| formula | space group | system | theory | remark | result |
|---|---|---|---|---|---|
| CaZrBi2 | R-3m | (11-20) surface, 8.6 Å film | PBE | - | mean nearest-neighbour (NN) spacing 2.986 Å; vertical distance between the film's topmost and bottommost nuclei 7.103 Å; minimum interatomic distance 2.871 Å |
| cubic V2HfSi | Fm-3m | neutral vanadium vacancy, 32-atom supercell | PBEsol | doubtful: the average over energy may be far from the value at the Fermi level itself, and can even change the other way | DOS near EF (about ±0.4 eV) 1.187 states/eV per atom |
| Nb2Br3Cl5 | P1 | - | PBE+D3(BJ) | - | calculated VBM–CBM gap 0.86 eV |
| trigonal InGa2Sb3 | P3m1 | - | PBEsol | - | calculated VBM–CBM gap 0.00 eV |
| monoclinic Pb4S2SeTe | C2/m | (100) surface, 21.1 Å slab | revTPSS | - | EA 4.51 eV |
| SrHfSb6 | P4/mmm | - | PBEsol | - | DOS near EF (about ±0.4 eV) 0.617 states/eV per atom |
| rhombohedral CdSnAs2 | R-3m | gallium-on-tin substitution, 1-in-7 replacement | r2SCAN | - | DOS near EF (about ±0.4 eV) 0.483 states/eV per atom |
| monoclinic WMo5 | C2/m | (100) surface, 3.8 Å slab | rev-vdW-DF2 | - | DOS near EF (about ±0.2 eV) 1.262 states/eV per atom |